Relaxed structures from a DFT study of As on N's site at the threading mixed (a+c) dislocation in AlN (P63mc)

They can include metastable forms and reference structures, such as a clean host or a free molecule. Learned potentials proposed many of the starting structures, and made any amorphous part.

The defect in the dipole's cell (Al336AsN335), relaxed in r2SCAN:
672
Lattice="18.421 -18.8895 1.8583 18.7425 18.8895 -2.6399 0 0 9.9566" pbc="T T T"
N 21.321 8.982 -1.517
N 22.91 11.653 -1.531
Al 27.488 7.231 -1.402
N 16.731 11.744 -1.445
N 19.853 11.695 -1.402
Al 25.943 9.851 -1.261
N 21.606 14.374 -1.25
Al 13.511 9.905 -1.156
N 18.559 14.415 -1.183
N 15.462 14.511 -1.227
Al 24.436 7.206 -1.076
Al 26.066 4.577 -1.046
Al 15.116 7.196 -0.998
Al 22.883 9.87 -0.988
Al 24.476 12.519 -1.004
Al 18.26 7.215 -0.879
Al 21.368 7.203 -0.905
Al 16.663 9.92 -0.927
Al 19.796 9.894 -0.876
Al 15.175 12.664 -0.891
N 20.434 17.104 -0.937
N 17.367 17.175 -0.906
Al 27.881 2.021 -0.78
Al 16.831 4.516 -0.798
Al 19.951 4.522 -0.771
Al 23.028 4.524 -0.845
Al 18.329 12.6 -0.756
Al 21.427 12.569 -0.799
Al 31.395 1.264 -0.661
Al 24.82 1.863 -0.687
Al 34.533 1.046 -0.601
Al 18.667 1.824 -0.584
Al 21.748 1.826 -0.612
Al 29.582 -0.529 -0.55
Al 20.134 15.29 -0.531
Al 17.067 15.351 -0.53
Al 26.596 -0.765 -0.426
N 31.871 4.683 -0.284
Al 18.953 18.023 -0.23
Al 9.449 0.453 -0.065
Al 33.414 3.721 -0.073
Al 28.391 -3.346 -0.007
N 7.099 4.409 -0.011
Al 6.568 0.78 0.068
Al 3.518 0.872 0.084
Al 13.176 -3.683 0.238
N 28.985 4.633 0.341
N 8.829 7.084 0.294
Al 5.436 3.536 0.398
N 10.394 9.887 0.429
N 10.377 4.264 0.478
N 27.44 7.245 0.478
Al 30.347 -6.286 0.571
N 8.732 -4.672 0.644
Al 8.624 3.429 0.606
N 11.963 7.107 0.649
N 25.901 9.878 0.624
Al 11.768 -6.377 0.715
Al 7.189 6.198 0.699
N 7.182 -7.282 0.802
Al 30.558 3.865 0.754
N 26.05 4.556 0.835
N 24.414 7.209 0.811
N 13.529 9.917 0.762
Al 29.018 6.394 0.897
N 15.129 7.186 0.916
N 22.856 9.887 0.903
N 24.423 12.559 0.883
Al 10.257 -9.026 0.985
Al 10.282 -3.877 1.01
N 32.742 -1.49 1.009
N 13.675 4.409 0.962
N 23.037 4.51 1.047
Al 10.36 6.115 1.038
N 18.269 7.211 1.025
N 21.365 7.202 0.99
Al 27.474 9.001 1.049
N 16.669 9.927 0.984
N 19.786 9.906 1.024
N 15.178 12.672 1.018
N 27.924 1.949 1.106
N 16.85 4.496 1.109
N 19.967 4.509 1.129
N 18.304 12.623 1.148
N 21.388 12.598 1.098
Al 8.752 -6.42 1.213
N 5.848 -4.581 1.184
Al 32.44 -3.31 1.209
N 31.412 1.408 1.237
N 24.848 1.83 1.212
Al 11.934 8.959 1.187
N 29.558 -0.547 1.328
N 34.531 1.083 1.302
N 12.5 1.612 1.329
N 15.599 1.765 1.311
N 18.688 1.805 1.318
N 21.771 1.807 1.287
Al 25.983 6.343 1.312
Al 27.621 3.741 1.391
Al 13.556 6.254 1.417
Al 24.413 8.982 1.38
Al 13.565 11.739 1.355
N 20.062 15.329 1.365
N 16.971 15.375 1.367
N 7.811 -1.972 1.51
N 20.497 -0.902 1.517
N 23.568 -0.893 1.491
N 26.626 -0.821 1.47
Al 12.157 3.439 1.539
Al 22.927 6.307 1.547
Al 15.086 9.01 1.47
N 4.756 -1.836 1.626
N 11.321 -1.333 1.636
N 14.344 -0.994 1.634
N 17.422 -0.914 1.562
Al 24.607 3.637 1.636
Al 16.716 6.313 1.601
Al 19.838 6.314 1.639
Al 18.228 9.014 1.597
Al 21.338 8.989 1.566
Al 22.924 11.649 1.559
Al 16.712 11.726 1.633
N 22.331 -14.388 1.72
N 19.219 -14.33 1.741
Al 7.405 -3.753 1.744
N 19.216 -3.61 1.742
N 22.294 -3.613 1.707
N 25.389 -3.589 1.744
Al 34.345 -0.743 1.671
Al 15.317 3.584 1.716
Al 21.54 3.615 1.748
Al 19.846 11.686 1.678
N 18.891 18.061 1.668
Al 31.325 -0.498 1.76
N 9.42 0.485 1.797
Al 18.444 3.616 1.774
N 33.388 3.799 1.797
Al 21.578 14.356 1.833
Al 15.334 14.466 1.759
N 16.157 -14.262 1.902
N 20.931 -11.686 1.874
N 24.075 -11.742 1.927
N 22.536 -9.024 1.923
N 20.918 -6.317 1.861
N 24.035 -6.325 1.884
N 16.16 -3.632 1.86
N 28.491 -3.442 1.9
Al 23.351 0.924 1.921
Al 26.45 1.007 1.86
Al 29.555 1.353 1.898
Al 18.494 14.398 1.871
Al 18.869 -17.961 1.977
N 17.834 -11.643 1.98
N 19.421 -8.993 1.956
N 25.678 -9.04 2.036
N 17.83 -6.308 1.956
N 27.183 -6.279 2.038
Al 4.43 -3.644 2.006
N 6.575 0.819 1.957
Al 14.123 0.835 2.009
N 3.532 0.9 1.982
Al 17.186 0.901 1.986
Al 20.265 0.911 1.964
N 16.337 -8.98 2.134
N 13.149 -3.759 2.103
Al 33.041 2.018 2.051
Al 20.397 17.08 2.138
Al 20.741 -15.291 2.229
N 14.772 -6.343 2.186
Al 18.996 -1.799 2.198
Al 22.069 -1.796 2.161
Al 25.155 -1.758 2.154
Al 28.254 -1.615 2.151
Al 11.178 0.522 2.181
Al 17.32 17.136 2.168
Al 17.676 -15.237 2.316
N 14.766 -11.606 2.257
Al 15.935 -1.823 2.28
Al 9.495 -1.487 2.342
Al 6.366 -1.017 2.295
N 5.458 3.571 2.304
Al 22.47 -12.619 2.427
Al 17.721 -4.506 2.447
Al 20.778 -4.508 2.36
Al 23.871 -4.501 2.363
Al 12.897 -1.97 2.398
Al 3.277 -0.92 2.363
Al 19.374 -12.576 2.46
Al 20.973 -9.905 2.508
Al 24.089 -9.938 2.544
N 13.264 -8.976 2.455
Al 19.389 -7.201 2.517
Al 22.481 -7.217 2.476
N 30.408 -6.183 2.507
Al 27.015 -4.424 2.459
N 8.643 3.439 2.499
N 30.421 3.72 2.525
Al 17.894 -9.879 2.622
Al 25.613 -7.208 2.562
N 11.715 -6.346 2.593
N 7.213 6.213 2.607
Al 16.317 -12.53 2.654
N 11.724 -11.6 2.678
Al 27.228 -9.967 2.731
Al 16.337 -7.204 2.693
Al 14.712 -4.554 2.654
Al 8.203 1.595 2.659
Al 5.125 1.743 2.671
Al 2.049 1.807 2.683
Al 28.746 -7.158 2.822
N 10.152 -3.66 2.78
Al 31.962 4.618 2.829
N 28.957 6.361 2.777
Al 14.837 -9.855 2.887
N 10.206 -9 2.865
N 27.426 8.977 2.932
Al 13.294 -7.212 3.015
N 10.414 6.118 2.961
Al 13.294 -12.481 3.053
N 8.695 -6.364 3.092
Al 11.708 -4.559 3.11
N 32.208 -3.439 3.089
Al 7.098 4.368 3.052
N 11.966 8.953 3.106
Al 30.524 -4.376 3.168
N 25.929 6.311 3.199
Al 11.787 -9.858 3.275
N 27.523 3.67 3.257
N 13.585 6.242 3.327
N 24.376 8.965 3.268
N 13.573 11.764 3.259
N 12.14 3.449 3.431
N 22.888 6.283 3.441
Al 8.792 7.065 3.355
N 15.102 9.015 3.381
N 22.909 11.654 3.448
Al 10.267 -7.254 3.459
N 24.544 3.597 3.527
Al 29.091 4.616 3.457
N 16.712 6.302 3.506
N 19.814 6.299 3.539
N 18.225 9.018 3.5
N 21.319 8.983 3.461
Al 10.338 9.852 3.499
N 16.72 11.757 3.545
N 7.299 -3.665 3.608
N 34.269 -0.747 3.552
N 31.294 -0.535 3.63
N 15.296 3.564 3.622
N 21.494 3.585 3.646
Al 10.413 4.288 3.561
Al 27.487 7.232 3.577
N 19.851 11.697 3.577
N 18.411 3.592 3.677
Al 11.944 7.116 3.709
Al 25.942 9.851 3.717
N 21.601 14.374 3.725
N 15.411 14.531 3.676
Al 8.849 -4.629 3.763
N 23.304 0.886 3.822
N 26.405 0.962 3.76
N 29.515 1.3 3.79
Al 13.505 9.928 3.836
N 18.544 14.421 3.772
N 18.878 -17.935 3.879
Al 7.229 -7.263 3.901
N 4.353 -3.596 3.896
N 14.097 0.8 3.904
N 17.151 0.867 3.885
N 20.223 0.878 3.865
N 33.025 2.048 3.93
Al 26.065 4.578 3.933
Al 24.435 7.207 3.902
Al 32.656 -1.624 4.013
Al 13.651 4.453 4.024
Al 15.112 7.201 3.983
Al 22.882 9.87 3.99
Al 24.475 12.519 3.974
N 20.425 17.106 4.038
N 20.755 -15.265 4.131
N 18.954 -1.834 4.096
N 22.03 -1.83 4.062
N 25.12 -1.796 4.056
N 28.215 -1.672 4.052
N 11.158 0.552 4.055
Al 23.029 4.523 4.133
Al 18.259 7.218 4.1
Al 21.367 7.203 4.073
Al 16.66 9.927 4.054
Al 19.795 9.895 4.102
Al 15.159 12.684 4.094
N 17.344 17.177 4.076
N 17.677 -15.208 4.21
N 15.894 -1.863 4.175
N 9.436 -1.379 4.242
N 6.305 -0.961 4.196
Al 27.88 2.025 4.199
Al 16.83 4.517 4.18
Al 19.951 4.522 4.208
Al 18.329 12.604 4.221
Al 21.427 12.569 4.18
N 22.479 -12.598 4.329
Al 5.856 -4.601 4.283
N 17.676 -4.536 4.339
N 20.743 -4.533 4.258
N 23.842 -4.529 4.267
N 12.878 -2.026 4.276
N 3.216 -0.873 4.261
Al 31.392 1.247 4.309
Al 24.824 1.858 4.29
N 19.37 -12.557 4.355
N 20.964 -9.898 4.407
N 19.361 -7.212 4.413
N 22.466 -7.228 4.379
N 26.968 -4.481 4.365
Al 29.568 -0.508 4.45
Al 34.502 1.001 4.363
Al 12.502 1.679 4.4
Al 15.583 1.796 4.386
Al 18.667 1.824 4.394
Al 21.749 1.825 4.365
Al 20.134 15.291 4.443
N 16.299 -12.507 4.539
N 17.87 -9.872 4.513
N 24.094 -9.937 4.45
N 25.608 -7.229 4.476
N 14.648 -4.591 4.536
Al 26.609 -0.787 4.548
N 8.152 1.661 4.55
Al 17.094 15.354 4.476
Al 17.397 -17.014 4.606
N 27.242 -9.989 4.645
N 16.292 -7.218 4.581
Al 7.755 -2.046 4.61
Al 17.406 -0.89 4.64
Al 20.477 -0.884 4.596
Al 23.549 -0.871 4.569
N 2.002 1.848 4.581
N 5.083 1.79 4.569
N 28.738 -7.228 4.714
Al 4.72 -1.866 4.704
Al 11.292 -1.213 4.732
Al 14.332 -0.951 4.711
N 31.878 4.679 4.694
Al 19.253 -14.365 4.825
Al 22.349 -14.418 4.795
N 14.797 -9.861 4.772
Al 19.202 -3.594 4.822
Al 22.271 -3.596 4.783
Al 25.356 -3.565 4.812
Al 18.951 18.027 4.751
N 13.251 -12.494 4.929
N 13.236 -7.24 4.898
Al 20.908 -6.306 4.939
Al 16.16 -3.607 4.946
Al 28.43 -3.44 4.907
Al 9.447 0.453 4.914
Al 33.416 3.706 4.902
Al 16.215 -14.302 4.994
Al 24.066 -11.756 4.996
Al 20.943 -11.7 4.953
Al 19.431 -8.991 5.038
Al 22.527 -9.023 4.998
Al 17.835 -6.295 5.04
Al 24.008 -6.313 4.957
N 11.622 -4.639 4.976
N 30.116 -4.444 5.015
Al 6.565 0.78 5.046
N 7.097 4.407 4.967
Al 17.868 -11.657 5.067
Al 25.65 -9.044 5.101
Al 27.13 -6.27 5.106
Al 3.511 0.871 5.062
N 11.739 -9.881 5.155
Al 16.364 -8.978 5.223
Al 13.177 -3.683 5.216
N 10.208 -7.285 5.337
Al 14.794 -6.323 5.281
N 28.987 4.633 5.319
N 8.824 7.079 5.272
Al 14.823 -11.627 5.352
Al 30.293 -6.338 5.387
Al 5.433 3.535 5.376
N 10.371 9.868 5.413
Al 13.309 -8.988 5.55
N 10.377 4.264 5.457
N 27.441 7.244 5.456
N 8.731 -4.672 5.622
Al 8.623 3.429 5.584
N 11.964 7.11 5.626
N 25.903 9.877 5.602
Al 11.768 -6.377 5.693
Al 30.562 3.864 5.726
Al 7.186 6.195 5.678
N 13.515 9.962 5.749
Al 11.785 -11.627 5.777
N 7.181 -7.281 5.781
N 26.051 4.556 5.814
N 24.415 7.208 5.789
N 32.694 -1.453 5.894
N 13.675 4.412 5.94
Al 29.02 6.393 5.875
N 15.124 7.198 5.894
N 22.857 9.885 5.881
N 24.426 12.558 5.861
Al 10.257 -9.026 5.963
Al 10.282 -3.877 5.987
N 23.036 4.511 6.025
Al 10.36 6.116 6.016
N 18.267 7.214 6.003
N 21.364 7.201 5.968
Al 27.476 9 6.027
N 16.667 9.934 5.96
N 19.787 9.902 6.001
N 15.165 12.721 6.009
N 27.927 1.948 6.085
N 16.848 4.499 6.087
N 19.966 4.51 6.107
N 18.315 12.622 6.125
N 21.394 12.595 6.076
Al 8.752 -6.42 6.191
N 5.846 -4.58 6.162
N 31.409 1.407 6.208
N 24.844 1.834 6.187
Al 11.932 8.967 6.163
N 29.56 -0.554 6.329
N 34.519 1.082 6.264
N 12.5 1.613 6.307
N 15.598 1.766 6.289
N 18.687 1.806 6.295
N 21.769 1.808 6.265
Al 25.983 6.343 6.291
Al 13.491 11.832 6.34
N 20.11 15.329 6.339
Al 32.708 -3.194 6.399
N 26.605 -0.81 6.436
Al 27.623 3.743 6.369
Al 13.555 6.258 6.395
Al 15.076 9.031 6.443
Al 24.415 8.981 6.358
N 17.118 15.375 6.368
N 17.347 -16.984 6.499
N 7.809 -1.972 6.487
N 17.421 -0.914 6.54
N 20.494 -0.901 6.495
N 23.561 -0.889 6.467
Al 12.157 3.44 6.517
Al 22.927 6.307 6.525
Al 21.339 8.987 6.544
Al 22.928 11.646 6.537
N 4.752 -1.835 6.603
N 11.321 -1.332 6.613
N 14.344 -0.993 6.612
Al 24.606 3.64 6.613
Al 16.712 6.318 6.578
Al 19.837 6.315 6.617
Al 18.225 9.016 6.574
Al 16.705 11.734 6.602
N 18.928 18.073 6.644
N 22.327 -14.39 6.698
N 19.214 -14.335 6.719
Al 7.405 -3.753 6.721
N 19.213 -3.61 6.72
N 22.285 -3.611 6.684
N 25.362 -3.581 6.717
Al 34.328 -0.733 6.661
Al 15.316 3.585 6.694
Al 21.539 3.616 6.726
Al 19.851 11.678 6.655
N 20.916 -6.317 6.84
N 16.159 -3.632 6.838
N 28.379 -3.424 6.791
Al 31.325 -0.493 6.764
N 9.419 0.486 6.775
Al 26.443 1.015 6.835
Al 18.443 3.618 6.751
N 33.388 3.796 6.774
Al 21.606 14.352 6.813
Al 15.485 14.505 6.824
N 16.155 -14.269 6.879
N 20.929 -11.688 6.853
N 24.073 -11.744 6.905
N 19.42 -8.994 6.934
N 22.534 -9.025 6.901
N 17.829 -6.308 6.934
N 24.029 -6.324 6.864
N 6.573 0.819 6.935
Al 20.263 0.912 6.942
Al 23.348 0.927 6.899
Al 29.564 1.375 6.888
Al 18.574 14.386 6.874
Al 18.856 -17.969 6.955
N 17.833 -11.645 6.958
N 25.674 -9.042 7.013
N 27.165 -6.269 7.021
Al 4.43 -3.644 6.982
Al 14.123 0.836 6.987
N 3.529 0.901 6.959
Al 17.185 0.901 6.964
Al 33.039 2.017 7.034
N 16.337 -8.98 7.112
Al 29.954 -4.395 7.132
N 13.15 -3.759 7.081
Al 22.063 -1.794 7.139
Al 25.139 -1.749 7.132
Al 28.208 -1.589 7.109
Al 20.419 17.08 7.117
Al 17.364 17.152 7.144
Al 20.737 -15.294 7.207
N 14.768 -11.608 7.235
N 14.772 -6.343 7.164
Al 18.994 -1.799 7.176
Al 11.178 0.522 7.159
Al 17.669 -15.25 7.292
N 30.296 -6.266 7.271
Al 20.773 -4.508 7.339
Al 23.852 -4.5 7.341
Al 15.935 -1.823 7.258
Al 9.495 -1.487 7.32
Al 6.365 -1.017 7.273
Al 3.275 -0.92 7.34
N 5.457 3.572 7.282
Al 19.371 -12.58 7.438
Al 22.468 -12.621 7.406
N 13.265 -8.976 7.433
Al 17.72 -4.507 7.425
Al 26.935 -4.42 7.447
Al 12.897 -1.97 7.376
Al 20.971 -9.906 7.487
Al 24.086 -9.94 7.522
Al 19.388 -7.202 7.496
Al 22.478 -7.219 7.455
Al 25.604 -7.211 7.545
N 8.642 3.439 7.476
N 30.42 3.713 7.498
Al 16.317 -12.535 7.632
Al 17.893 -9.88 7.6
N 11.716 -6.346 7.571
Al 14.712 -4.554 7.632
Al 8.203 1.595 7.638
Al 5.125 1.743 7.65
N 7.214 6.216 7.586
N 11.726 -11.602 7.656
Al 27.217 -9.977 7.715
Al 16.336 -7.205 7.671
Al 2.047 1.808 7.661
N 10.207 -9.001 7.843
Al 28.739 -7.182 7.795
N 10.155 -3.66 7.756
Al 31.96 4.614 7.807
N 28.958 6.359 7.756
Al 14.837 -9.857 7.865
N 10.414 6.116 7.938
N 27.427 8.976 7.91
Al 13.297 -12.485 8.03
Al 13.295 -7.213 7.994
Al 7.099 4.37 8.031
N 8.697 -6.365 8.069
Al 11.709 -4.559 8.087
N 32.769 -3.116 8.132
N 11.969 8.942 8.08
N 27.525 3.67 8.235
N 25.93 6.31 8.177
N 24.377 8.965 8.247
Al 11.789 -9.86 8.253
N 13.585 6.24 8.306
Al 8.796 7.069 8.335
N 13.568 11.738 8.274
Al 10.268 -7.255 8.437
N 12.139 3.448 8.409
Al 29.092 4.615 8.436
N 22.888 6.284 8.419
N 15.111 9.005 8.354
N 34.35 -0.657 8.547
N 24.543 3.6 8.504
Al 10.412 4.288 8.539
N 16.714 6.299 8.484
N 19.815 6.298 8.517
N 18.228 9.014 8.478
Al 10.356 9.865 8.474
N 7.306 -3.665 8.585
N 31.345 -0.509 8.634
N 15.297 3.563 8.601
N 21.494 3.585 8.625
Al 8.854 -4.63 8.741
N 26.396 0.975 8.736
N 18.412 3.591 8.655
Al 11.944 7.112 8.687
N 20.222 0.878 8.843
N 23.302 0.889 8.8
N 29.521 1.3 8.771
N 18.873 -17.933 8.855
Al 7.231 -7.265 8.879
N 4.371 -3.597 8.872
N 14.097 0.8 8.882
N 17.151 0.867 8.863
N 33.034 2.067 8.918
N 22.027 -1.829 9.04
N 25.111 -1.788 9.036
N 28.169 -1.626 8.996
N 11.159 0.552 9.033
Al 13.651 4.451 9.002
N 20.754 -15.265 9.109
N 18.953 -1.834 9.074
Al 32.771 -1.527 9.057
N 17.675 -15.208 9.184
N 20.743 -4.533 9.237
N 23.842 -4.526 9.245
N 15.894 -1.863 9.153
N 9.438 -1.38 9.22
N 6.312 -0.96 9.174
N 3.231 -0.871 9.239
N 19.37 -12.557 9.333
N 22.48 -12.597 9.307
Al 5.867 -4.603 9.261
N 17.676 -4.537 9.317
N 12.878 -2.026 9.254
N 20.965 -9.898 9.385
N 24.099 -9.932 9.429
N 19.362 -7.212 9.391
N 22.471 -7.227 9.358
N 26.969 -4.448 9.352
Al 12.502 1.679 9.378
Al 15.583 1.795 9.365
N 16.299 -12.508 9.517
N 17.871 -9.872 9.491
N 25.626 -7.219 9.457
N 14.648 -4.591 9.515
N 8.154 1.662 9.528
N 5.088 1.792 9.548
Al 17.392 -17.014 9.58
N 27.248 -9.982 9.63
N 16.292 -7.219 9.559
As 30.584 -4.094 9.584
Al 7.759 -2.047 9.588
Al 17.406 -0.891 9.619
Al 20.475 -0.884 9.574
Al 23.543 -0.869 9.55
N 2.012 1.852 9.559
N 28.796 -7.195 9.725
Al 4.73 -1.867 9.683
Al 11.293 -1.213 9.71
Al 14.332 -0.951 9.689
Al 19.251 -14.365 9.802
Al 22.349 -14.417 9.773
N 14.797 -9.862 9.75
Al 19.202 -3.594 9.801
Al 22.27 -3.595 9.763
Al 25.348 -3.556 9.802
N 13.251 -12.497 9.908
Al 20.943 -11.699 9.932
N 13.236 -7.24 9.877
Al 20.91 -6.306 9.917
Al 24.017 -6.31 9.936
Al 16.159 -3.607 9.925
Al 16.214 -14.303 9.973
Al 24.067 -11.754 9.975
Al 17.868 -11.657 10.045
Al 19.431 -8.991 10.016
Al 22.529 -9.021 9.976
Al 17.835 -6.296 10.018
N 11.621 -4.639 9.954
N 11.74 -9.881 10.133
Al 25.656 -9.037 10.083
Al 27.16 -6.25 10.087
Al 16.364 -8.979 10.201
Al 14.822 -11.628 10.33
N 10.208 -7.285 10.316
Al 14.794 -6.323 10.259
Al 13.309 -8.988 10.528
Al 11.785 -11.628 10.755
N 17.369 -16.96 11.477
